DFT results

Crystal	Space group	System	Functional	Remark	Result
gaseous Rh(Me-amd)(CO)2	-	10 Pa in 100 Pa of N2, Me-amd: N,N'-dimethylacetamidinate	unimolecular rate theory on CCSD(T)//PBE0-D3(BJ)	the same calculation in ωB97M-V missed its lab check on main-group rates	log10 of an upper bound on the total one-step unimolecular decomposition rate in s⁻¹ at 100 °C -11.8; log10 of an upper bound on the total one-step unimolecular decomposition rate in s⁻¹ at 200 °C -5.5; log10 of an upper bound on the total one-step unimolecular decomposition rate in s⁻¹ at 300 °C -1.4; log10 of an upper bound on the total one-step unimolecular decomposition rate in s⁻¹ at 400 °C 1.5; T(k_tot,upper = 0.01 s⁻¹) for one-step unimolecular decomposition 280 °C
aqueous F⁻	-	singlet	B3LYP-D4/C-PCM with 12 explicit outer waters	-	average number of H-bonds donated to outer-shell waters 0.0; mean number of hydrogen bonds donated to the solute by outer-shell water molecules 4.3
HfCp(NMe2)3 adsorbed on Co(0001), with a full layer of H in fcc hollows	-	coverage 1.19 per nm², intact	vdW-DF2	not checked against measurements	ΔE_ads (negative means binding) -0.82 eV
CH3CCC(CH3)O on the Al/Rh-terminated (110) surface of RhAl	-	-	optB88-vdW//rev-vdW-DF2	the same calculation in rev-vdW-DF2 missed its lab check	binding energy to the surface (negative if bound) -2.76 eV; formation energy relative to CH4(g), H2O(g) and H2(g) 4.57 eV
β-Si3N4(0001) with 6.0 NH2 and 6.0 NH per nm²	-	band of the N-H stretch of weakly hydrogen-bonded NH bonded to two Si (mixed with the antisymmetric N-H stretch of NH2 bonded to Hf and Si; one mode per cell) at the reacting site after the step N-H* + Hf(NEtMe)4 → N-Hf(NEtMe)3* + HNEtMe, 1.5 nm² cell	r²SCAN+rVV10	such values missed their lab check in r2SCAN+rVV10; the product may have lower forms; rough for a hydrogen-bonded group	anharmonic vibrational frequency in the Morse approximation 3357 cm⁻¹
ZrO2 with the monoclinic P21/c structure and 6.25% cationic substitution by Ce	-	zero external stress, random alloy modelled by one Zr30Ce2O64 SQS	HSE06 on r²SCAN+rVV10 geometries	not checked against measurements	E − E_Pca2_1 -49.5 meV per formula unit
InGaZnO4 (amorphous)	-	O atom (neighbours Ga at 1.85 Å (which has 5 O), In at 2.08 Å (4 O), In at 2.10 Å (6 O); 3.79 Å from the defect) at an O vacancy (charge 0; the missing O was bonded to 3 In and 1 Ga; nearest metals In at 1.9 Å, In at 2.0 Å, In at 2.5 Å, Ga at 2.5 Å and Ga at 2.9 Å), broadening = 1 eV, energy calibrated to expt. ZnO peak	LAK with a full core hole on r²SCAN geometries	such values missed their lab check; a learned potential made the glass	O K-edge absorption onset at a cross section of 0.25 Mb 532.21 eV; spectral centroid Ec of the oxygen K-edge absorption in the range 528 to 548 eV 538.81 eV; photon energy of the 1st of 4 absorption maxima at the oxygen K edge 534.3 eV; O K-edge absorption peak energy (2nd of 4 peaks) 537.1 eV; O K-edge photoabsorption peak location (no. 3 of 4) 539.5 eV; energy of the 4th of 4 peaks in the oxygen K-edge X-ray absorption spectrum 542.7 eV
SF4 adsorbed on bare NiAl(110)	-	coverage 1.08 per nm², intact	vdW-DF2	the same calculation in r2SCAN+rVV10 missed its lab check; at best metastable, as a reacted form is lower in r2SCAN+rVV10	ΔE_ads (negative means binding) -0.32 eV
wurtzite GaN doped with 41.7% Sc on the cation sites	-	(0001) film, equibiaxial strain +1%, one SQS realization, cell contents Ga28Sc20N48	HSE06 on r²SCAN+rVV10 geometries	this method missed its lab check	computed energy band gap (counting any defect levels) 3.6 eV
ligand-exchange equilibrium [Cu(C2H3N3)(H2O)5]²⁺ + C2H3N3 ⇌ [Cu(C2H3N3)2(H2O)3]²⁺ + 2 H2O in water	-	ligand, in any protonation state: 1,2,4-triazole	PBE0-D3(BJ)/SMD//B3LYP-D4 with no outer waters	the same calculation in ωB97M-V/SMD missed its lab check; the method's mean absolute error on like measurements is 8.8 log units	log₁₀ K_bind (25 °C) 3.3
gas-phase reaction ZrCl3(NEtMe) → ZrCl3(NHMe) + C2H4	-	-	transition-state theory on ωB97M-V//PBE0-D3(BJ)	not checked against measurements	base-10 logarithm of the high-pressure limiting rate constant (in s⁻¹) at 200 °C -21.2; base-10 logarithm of the high-pressure limiting rate constant (in s⁻¹) at 300 °C -15.1; base-10 logarithm of the high-pressure limiting rate constant (in s⁻¹) at 400 °C -10.8
threefold-coordinated (sp²) amorphous BN	-	one Ar atom, at the TS in the bottleneck ring (8 B, 8 N) of one supercell, centered 1.28 Å from the nearest atom of the undistorted network, nearest contact 2.43 Å (Ar–B)	r²SCAN+rVV10	the glass is a bond-switching model; bonds of the glass change	Bader charge on Ar -0.02 e; maximum atomic displacement of the glass 1.82 Å; strain energy of the glass network 2.16 eV; residual E_strain (gas removed) 1.22 eV
TaC	Fm-3m	H interstitial, ground-state configuration, H adjacent to 1 C	DFT (r2SCAN)	-	closest H-C contact 1.13 Å; distance from H to the nearest ideal C lattice site 1.07 Å
Hf0.5Zr0.5O2:Ce (Pca2₁, Ce on 12.5% of cation sites)	-	film orientation (111), biaxial strain +2%, alloy model: one Hf14Zr14Ce4O64 SQS, domain state: single, tensor axes: 1 = long axis, 3 = P direction from the fluorite reference	DFT (LDA)	not checked against measurements	d33,f (clamped film, out-of-plane) -0.42 pm/V
cubic SiC (3C, F-43m) with 3.7% of the silicon atoms replaced by boron (1.8×10²¹ cm⁻³)	-	periodically doped with neutral impurities, r2SCAN cell parameters from before doping, excluding SOC	LAK on r²SCAN geometries	not checked against measurements	VBM energy of the doped crystal relative to the pristine VBM, after alignment at the host cores 0.185 eV; remaining spectral weight at the top of the valence band 94 %; B contribution to the valence band maximum 2.1 %; conduction-band shift ΔEc relative to the undoped crystal, aligned at the host cores 0.151 eV; unfolded spectral weight of the conduction band minimum 99 %; B share of the CB edge 0.7 %
BO* + * → B* + O* on Mo(111), with * a surface site	-	-	r²SCAN+rVV10//rev-vdW-DF2	the same calculation in rev-vdW-DF2 missed its lab check	forward activation barrier from the adsorbed reactant 0.93 eV
fluorite-type CoSi2	Fm-3m	Ni dopant on a Co site	DFT (r2SCAN)	not checked against measurements	relaxation volume ΔV_rel 0.7 Å³; dE_f/dε for biaxial strain in the (001) plane, tension positive -7 meV/%; strain coefficient of the formation energy for uniaxial stress along [100], tension positive -2 meV/%
Si(111), with one H on each top Si atom, after adsorbing 10.4 H per nm²	-	1.15 nm² cell	r²SCAN+rVV10	a rebuilt layer, which a real surface needn't reach	initial mean Bader charge of surface Si later bonded to 1 added H -0.01 e; post-modification mean Bader charge of surface Si bound to 1 added H 0.68 e; ⟨d(Si–Si)⟩ of the intact back bonds before modification for surface Si bonded to 1 of the added H atoms 2.351 Å; average length of the unbroken Si–Si back bonds after surface modification, for surface Si atoms with 1 added H attached 2.343 Å
alpha-quartz SiO2	-	C–F complex (C_Si–F_O), lowest-energy structure taken separately for each charge	DFT (r2SCAN)	depends on the cell's size; not checked against measurements	relaxation volume (charge state -1, electron reservoir at the VBM) -28.7 Å³; relaxation volume for q = -1, EF at the CBM -43.6 Å³; linear strain dependence of the formation energy under in-plane biaxial tension on (001), defect charge -1, Fermi level pinned at the valence band edge 112 meV/%; strain derivative of the defect formation energy for uniaxial stress along [100] (tensile strain positive), charge state -1, EF at the VBM, minimum over defect orientations -15 meV/%; maximum strain derivative of the defect formation energy over orientations, uniaxial tension along [100], charge state -1, Fermi level at the VBM 101 meV/%
amorphous HfO2 with 6.7 OH per nm²	-	reaction O-[C5H13O2Si]* + Hf(MeCp)2Me(OMe) → O-Hf(MeCp)2(OMe)* + [C5H13O2Si]Me* (Hf(MeCp)2Me(OMe) = methoxo(methyl)bis(methylcyclopentadienyl)hafnium) at a full inhibitor layer of trimethoxy(propyl)silane (bound by Si(nPr)(OMe)3 + H* → SiC5H13O2* + CH4O; 2.5 per nm²), less one molecule per cell,, 1.19 nm² cell, gas at 10 Pa	transition-state theory on optB88-vdW//r²SCAN+rVV10	not checked against measurements; a spectator ligand has slipped on or left its metal; an unconfirmed saddle; one patch of a glass that a learned potential made; the product can fall back, so it assumes a further step that takes 1 s; with estimated vibrations	log10 of the net rate per site in s⁻¹ at 150 °C, for this reaction in the absence of competing ones -15.6; log10 of the net rate per site in s⁻¹ at 250 °C, for this reaction in the absence of competing ones -15.2; log10 of the net rate per site in s⁻¹ at 350 °C, for this reaction in the absence of competing ones -15.6
loss of CO from RuF(CO)2 to give RuF(CO) in the gas phase	-	-	r²SCAN-D4//ωB97X-D3(BJ)	not checked against measurements	bond dissociation energy (BDE) at 0 K 2.64 eV
zircon-type HfSiO4	-	vacancy–vacancy complex (Vac_O–Vac_Si), charge -1, spin 1/2, about C1 symmetry, nucleus: Hf with 8 O at 2.05 to 2.27 Å, 2.05 Å from the atom with the most spin	hybrid DFT (HSE06)	this charge is never the stable one; the isotropic part lacks core polarization	hafnium-177 hyperfine interaction tensor eigenvalue closest to zero -3.58 MHz; ¹⁷⁷Hf A-tensor eigenvalue of intermediate magnitude -11.5 MHz; ¹⁷⁷Hf HFC principal value Aii (greatest in magnitude) -11.8 MHz
gas-phase reaction HfCpCl3 + Si(OOH)(OSiH3)3 → Hf(OOSi(OSiH3)3)Cl3 + CpH	-	second reactant: a molecular model of a hydroperoxide; surface modeled: silica	transition-state theory with Eckart tunneling on r²SCAN-D4//ωB97X-D3(BJ)	not checked against measurements; another of the model's groups binds in the highest saddle, which may lie too low; part of the path wasn't followed, so the barrier may be higher	log₁₀[k∞(100 °C)/(cm³ molec⁻¹ s⁻¹)] -21.4; log₁₀[k∞(200 °C)/(cm³ molec⁻¹ s⁻¹)] -20.8; log₁₀[k∞(300 °C)/(cm³ molec⁻¹ s⁻¹)] -20.3; log₁₀[k∞(400 °C)/(cm³ molec⁻¹ s⁻¹)] -19.9
I loss from SiI3OCH(CH2N(CH3)2)(CH3)* to give SiI2OCH(CH2N(CH3)2)(CH3)* + I* on the Ni/Si-terminated (111) facet of NiSi	-	-	optB88-vdW//rev-vdW-DF2	not checked against measurements	reaction energy for separately adsorbed reactants and products -1.43 eV
HfZrO4	Pc	Zr vacancy defect, polar orthorhombic phase, Hf and Zr in alternate (001) planes, charge -1, spin 1/2, about C1 symmetry, nucleus: Hf with 7 O at 2.05 to 2.32 Å, 4.18 Å from the atom with the most spin	r²SCAN on HSE06 geometries	the state is in doubt	spin density integrated over the atom's Voronoi cell 0.000 electrons
asymmetric 44.4° grain boundary (1 -11 5)/(-1 -1 1) (Σ21) in CsCl-type RuAl	-	-	LAK + Landauer transport	the same calculation in r2SCAN missed its lab check on pure metals' clean boundaries; a form of nearly equal energy has another resistance; may not be converged	Sharvin-corrected specific resistance 1.59 fΩ m²; average electron reflection coefficient, incident from the (1 -11 5) grain 67.7 %; average electron reflection coefficient, incident from the (-1 -1 1) grain 68.9 %; area-normalised Landauer conductance, G/A 0.4290 ×10¹⁵ S/m²
amorphous WO3 with 4.1 OH/nm² (model of the native oxide on W)	-	reaction O-H* + MoCp2H2 → O-MoH(C5H5)2* + H2 (MoCp2H2 = bis(cyclopentadienyl)dihydridomolybdenum), 1.46 nm² supercell	rev-vdW-DF2//r²SCAN+rVV10	not checked against measurements; one patch of a glass that a learned potential made	ΔE, separated reactants → separated products -0.97 eV
gaseous VOBr⁺	-	doublet, cation of: bromooxovanadium	ωB97X-D3(BJ)	-	Hirshfeld charge of the vanadium atom 1.03 e; Hirshfeld charge of the oxygen atom -0.14 e; Hirshfeld charge of the bromine atom 0.11 e; Hirshfeld Nα − Nβ for the V atom 1.12; Hirshfeld Nα − Nβ for the O atom -0.11; Hirshfeld Nα − Nβ for the Br atom -0.01
amorphous Si2N2O substrate exposing 1.7 NH2, 3.4 OH and 3.4 NH sites per square nanometer	-	reaction O-H* + RuO4 → O-RuO3(OH)*, 1.18 nm² supercell	optB88-vdW//r²SCAN+rVV10	r2SCAN+rVV10 missed its lab check on barriers; its edge-sharing tetrahedra may be unusually reactive; one patch of a glass that a learned potential made; the slab has a lower form	saddle-point energy relative to the isolated reactants 0.46 eV
Al3Y	P6_3/mmc	off-stoichiometric, +0.2 at.% Y	PBEsol + transition-state theory with r²SCAN vibrations	the same calculation in r2SCAN missed its lab check on diffusion in compounds; a lower path may exist	Arrhenius activation energy of the basal-plane mass-transport diffusion coefficient of complete formula units (not a tracer coefficient) at 300 °C 2.82 eV; log10[Df.u. (cm² s⁻¹)] for net mass transport, not tracer diffusion, at 100 °C, ⊥ c -39.3; log10[Df.u. (cm² s⁻¹)] for net mass transport, not tracer diffusion, at 300 °C, ⊥ c -26.0; log10[Df.u. (cm² s⁻¹)] for net mass transport, not tracer diffusion, at 400 °C, ⊥ c -22.3
the reaction AlH(Me-amd)* → Al(Me-amd)* + H* on Ir(111)	-	Me-amd: N,N'-dimethylacetamidinate	optB88-vdW//rev-vdW-DF2	this method puts whole depositions too far uphill; a bond is so stretched that an adsorbate may be little more than its pieces	reaction energy for separately adsorbed reactants and products 0.08 eV
atomic I adsorbed on Si-terminated TaSi2(10-12) precovered with 6.5 I per nm²	-	1.53 nm² cell	RPBE//rev-vdW-DF2	the same calculation in rev-vdW-DF2 missed its lab check on clean surfaces; the search may have missed a lower arrangement of the layer	binding energy to the surface (negative if bound) -0.25 eV